Calculated properties

Formula & Space group & Case & Theory & Calculated E$_g$ [eV] \\
\hline
ordered W$_{0.5}$Mo$_{0.5}$(010) surface & Cmmm & 8.9 Å film & LDA (VWN) & 0.0 \\